zinc blende AlN co-doped with 16.7% Mg and 16.7% Ge on the cation sites (fully relaxed, single Al32Mg8Ge8N48 SQS) was studied in r2SCAN+rVV10, where its cell volume per cation equals 21.65 Å³. Within ωB97X-D3(BJ), the gas-phase ligand exchange WH2F4 + AlH3 → WH3F3 + AlH2F is found to have a W–F interatomic distance for the bond that reacts in the first reactant of 1.86 Å, a Mayer bond order of the first reactant's reacting tungsten–fluorine bond of 1.04, a Hirshfeld charge of W in the first reactant of 0.83 e, a second reactant's reacting Al–H bond length of 1.59 Å, an Al-H Mayer BO (reacting bond, reactant 2) of 0.95 and an Al Hirshfeld charge (reactant 2) of 0.49 e. Within DD-r2SCAN, Al on Si's site next to N on O's site in α-quartz SiO2 (space group P3221) (in its lowest form at each charge) (remark: the supercell may bias an open shell's anisotropy; depends on the cell's size; not checked against measurements) is found to have a rate of change of the formation energy with equibiaxial tensile strain in (001), charge +1, Fermi level at the top of the valence band of -38 meV/%, a dE_f/dε for uniaxial stress ∥ [100] (ε > 0 in tension, q = +1, EF = E_VBM, min. over orientations) of -105 meV/% and a formation energy change per unit tensile strain under [100] uniaxial stress, highest value over orientations, q = +1, EF at the valence band maximum of 78 meV/%. A Ga atom (neighbours O at 1.84, 1.87 and 1.92 Å; H at 1.54 Å; nearest metal Ga at 3.06 Å; 1.54 Å from the defect) at an O vacancy holding two H (charge 0; as two H on metals; the missing O was bonded to 1 Ga and 3 Zn; nearest metals Zn at 2.0 Å, Ga at 2.2 Å, Zn at 2.3 Å, Zn at 2.3 Å and Ga at 3.3 Å) in a-GaZnO (Ga:Zn = 1:2) was studied in r2SCAN ΔSCF (remark: not checked against measurements; a learned potential made the glass), where its Ga 2p chemical shift in binding energy, referenced to the average of all Ga sites in the defect-free film equals -0.08 eV. CaNiIn4 (space group Cmcm) ((101) top surface, current along [10-1], single crystal with fully diffuse surfaces) was studied in r2SCAN + a Boltzmann size-effect model (remark: not checked against measurements; its bulk resistivity comes from a calculation that missed its lab check), where its film resistivity ρ at t = 5 nm, T = 295 K equals 30.9 micro-ohm cm, its film resistivity ρ at t = 10 nm, T = 295 K equals 22.5 micro-ohm cm and its film resistivity ρ at t = 20 nm, T = 295 K equals 17.9 micro-ohm cm. Sn diffusion along the coincidence interface of Mo(001) with TiN(001) (matched at 8:9 surface cells, rotated by 45°, TiN strained by -0.7% and -0.7%) was studied in RPBE (remark: the same calculation in r2SCAN missed its lab check; an idealized interface), where its solute segregation energy from the preferred site in bulk molybdenum (negative for binding) equals -1.21 eV. The reaction H(g) + CH3* → CH4(g) (abstraction by a radical) at a surface C atom on diamond(001)-2×1, otherwise covered with H (H bonded to a neighbouring C, A = 1.01 nm² per cell) was studied in transition-state theory on RPBE//r2SCAN+rVV10 (remark: r2SCAN+rVV10 missed its lab check on barriers), where its log₁₀ of the rate of crossing the barrier from the gas, per free site, in s⁻¹, at p = 1 Torr and T = 700 °C equals -0.6, its log₁₀ of the rate of crossing the barrier from the gas, per free site, in s⁻¹, at p = 1 Torr and T = 900 °C equals 0.5 and its log₁₀ of the rate of crossing the barrier from the gas, per free site, in s⁻¹, at p = 1 Torr and T = 1100 °C equals 1.2. Within r²SCAN, cleavage fracture on (11-20) planes in hexagonal zirconium boride (space group P6/mmm, hexagonal) (AlB2-type phase, cut through a 1.58 Å interlayer gap, Zr and B atoms in the outermost plane of each half) is found to have a normal traction Tn at rigid opening δ = 1.4 Å of 22.2 GPa, a normal traction Tn at rigid opening δ = 1.9 Å of 11.1 GPa, a normal traction Tn at rigid opening δ = 2.6 Å of 4.68 GPa and a normal traction Tn at rigid opening δ = 3.6 Å of 1.21 GPa. Within r²SCAN, an O atom (bonded to 3 In and 1 Ga; 3.99 Å from the defect) at interstitial H (charge +1; as a hydroxyl; nearest metals In at 2.3 Å, In at 2.5 Å, In at 2.8 Å, In at 2.8 Å and In at 2.8 Å) in a-InGaO (In:Ga = 2:1) (remark: such values missed their lab check; a learned potential made the glass) is found to have a C_Q(¹⁷O) of -1.96 MHz and a η (EFG) of 0.53. Within r²SCAN, interstitial hydrogen near the SiO2/Si(111) heterointerface (3.4 Å deep in the amorphous SiO2 measured from interface #1, number of bonds: 1 to O for charge +1 e, 1 to Si for charge -1 e) (remark: one site in one model; one charge is only metastable; includes a wider rearrangement of the stack; its rebonding leaves an atom further out short of a bond; the same calculation in HSE06 missed its lab check) is found to have a thermodynamic charge-state transition energy (+1/-1) from the top of the silicon valence band of 0.77 eV. A Ga atom (neighbours O at 1.82, 1.85 and 1.86 Å; H at 1.56 Å; nearest metal Ga at 3.02 Å; 1.56 Å from the defect) at an O vacancy holding one H (charge +1; as H on metal; the missing O was bonded to 2 In and 2 Ga; nearest metals Ga at 1.9 Å, In at 2.3 Å, Ga at 2.4 Å, In at 2.5 Å and Ga at 3.4 Å) in amorphous In-Ga oxide (In:Ga = 3:1) was studied in LAK on r2SCAN geometries (remark: such values missed their lab check; a learned potential made the glass; the structure isn't a minimum in HSE06; includes a lasting rearrangement of the glass), where its C_Q (e²qQ/h) of ⁷¹Ga equals 17.3 MHz and its η (EFG) equals 0.78. The band of the skeletal bend at N bonded to two Al and two C (mixed with the symmetric Al-N stretch of N bonded to two Al and two C; one mode per cell) at the reacting site after the step SiMe3* → SiMe2* + Me* (earlier: SiMe3(NMe2) dissociates at its bond to NMe2) on bare Al(111) (1.1 nm² cell) was studied in r2SCAN+rVV10 (remark: the product may have lower forms), where its fraction of the band's vibrational character from the assigned motion equals 31 %. An H atom (neighbours Ga at 1.58 Å (which has 4 O), Zn at 1.89 Å (3 O); nearest O at 2.76 and 2.77 Å; H at 2.05 Å) at an O vacancy holding two H (charge 0; as two H on metals; the missing O was bonded to 1 In, 1 Ga and 1 Zn; nearest metals Zn at 1.8 Å, Ga at 2.1 Å, In at 2.6 Å, Ga at 3.1 Å and Ga at 3.2 Å) in In-Ga-Zn oxide (amorphous, 1:2:1 metal atomic ratio) was studied in r²SCAN (remark: such values missed their lab check, which had only other elements; a learned potential made the glass), where its C_Q(²H) equals 0.080 MHz and its η (EFG) equals 0.17. Within rev-vdW-DF2, the band of the symmetric N-H stretch of weakly hydrogen-bonded NH2 bonded to Si (7 modes per cell) at the reacting site before the step N-H* + HfI4 → N-HfI3* + HI on β-Si3N4(0001) with 6.0 NH2 and 6.0 NH per nm² (1.5 nm² cell) (remark: such values missed their lab check in r2SCAN+rVV10) is found to have a harmonic band position averaged over modes with intensities as weights of 3392 cm⁻¹. Within r2SCAN on HSE06 geometries, Ta on Zr's site next to Y on Zr's site in monoclinic ZrO2 (space group P21/c) (charge -1, spin 1/2, about C1 symmetry, nucleus: Zr with 7 O at 2.05 to 2.28 Å, 3.43 Å from the atom with the most spin) is found to have an atomic spin population (Voronoi partitioning) of 0.017 electrons. A free-standing 1 nm diameter [0001] nanowire of Re (space group P63/mmc) (24 atoms per repeat, 300 K, current along the wire) was studied in r²SCAN (remark: not checked against measurements), where its G_ball (ΔEF = -0.2 eV) equals 11.4 G₀, its G_ball (ΔEF = -0.1 eV) equals 11.5 G₀, its G_ball (ΔEF = +0.1 eV) equals 13.0 G₀ and its G_ball (ΔEF = +0.2 eV) equals 9.47 G₀. the product complex of the vapor-phase ligand redistribution RhCl(PF3)2 + SiH(CH3)3 → RhH(PF3)2 + SiCl(CH3)3 (2S+1 = 1) was studied in r2SCAN-D4//ωB97X-D3(BJ) (remark: not checked against measurements), where its enthalpy at 298 K with respect to the infinitely separated reactants equals -101.4 kJ mol⁻¹. monoclinic (P21/c) ZrO2 with Y on 3.12% of the cation sites, Gd on 3.12% of the cation sites and compensating vacancies on 1.56% of the O sites (stress-free, one quasi-random Zr30YGdO63 cell) was studied in HSE06, where its direction-averaged clamped-strain static permittivity equals 19.1, its ε_min^S (static, smallest principal value) equals 16.5, its middle principal static relative permittivity at fixed strain equals 19.5 and its largest eigenvalue of the static dielectric tensor at fixed strain equals 21.2. Within r2SCAN+rVV10//rev-vdW-DF2, the reaction Ru(C2H5)Cp(CO)2* → Ru(C2H5)(CO)2* + (Cp)* on Ru(10-15) precovered with 8.9 CO per nm² (supercell area of 1.69 nm²) (remark: the same calculation in rev-vdW-DF2 missed its lab check on clean surfaces' barriers; the barrier may be far too high, as the path may not begin at the reactant's lowest pose; any barrier to entering the layer is left out; DFT didn't follow the whole path) is found to have an ETS relative to the gas-phase reactant of -2.02 eV. An ordered monolayer of the carboxylic acid C9H18O2 (R-COOH → RCOO* + H*, R = octyl, H* on a surface anion) on bare MgO(100) was studied in BEEF-vdW on rev-vdW-DF2 geometries (remark: not checked against measurements; a small difference, which magnifies errors), where its reaction energy per additional molecule as coverage goes from 3.25 to 3.79 nm⁻² (negative if favourable) equals -1.6 eV and its reaction energy per additional molecule as coverage goes from 3.79 to 4.55 nm⁻² (negative if favourable) equals -2.5 eV. Within PBEsol (partly with r2SCAN force constants) + T-matrix and Boltzmann transport, the point defect O_Sb in cubic gallium(III) antimonide (RTA at 300 K, 1×10²⁰ cm⁻³ defects in the -1 charge state, O displaced from the lattice site on relaxation, without phonon–carrier scattering) (remark: the same calculation in r2SCAN missed its lab check on dopants that give free carriers; the defect's scattering is probably a little low; from a small supercell, whose images affect the defect strongly; the host's gap nearly or wholly closes in this functional; sensitive to a small gap between the defect's levels) is found to have a frequency below which phonons contribute 50% of κL of 0.75 THz and a phonon MFP at 50% thermal conductivity accumulation of 230 nm. A C atom (bonded to 3 H and Si; one of 2 alike) of intact adsorbed SiMe2(NMe2)2 on adsorbate-free Ta(110) (coverage = 0.81/nm2) was studied in PBEsol ΔSCF on r2SCAN+rVV10 geometries (remark: not checked against measurements; at best metastable, as a reacted form is lower), where its work-function-corrected C 1s BE shift (adsorbate-free surface Φ added) relative to C bonded to 3 H and Si in gas-phase Me2Si(NMe2)2 equals -0.10 eV. Within harmonic transition-state theory on RPBE//rev-vdW-DF2, the reaction Ru(acac)2(CO)2* → Ru(acac)2(CO)* + CO* on Al-terminated RuAl(100) precovered with 2.5 CH3 per nm² (1.61 nm² cell, acac: acetylacetonate) (remark: may be too fast, as any rise to the separated fragments isn't counted) is found to have a 200 °C forward rate constant, log10(k/s⁻¹) of 1.6, a 300 °C forward rate constant, log10(k/s⁻¹) of 3.6 and a 400 °C forward rate constant, log10(k/s⁻¹) of 4.9. Within r²SCAN, K on Ta's site in amorphous Ta39Al14N47 (mean over sites) (remark: not checked against measurements; a learned potential made the glass; other atoms move most in some hops; some hops don't start from their lowest state; sites were chosen for an easy hop of the host's atom) is found to have a vacancy exchange barrier with a neighboring Ta vacancy of 0.52 eV.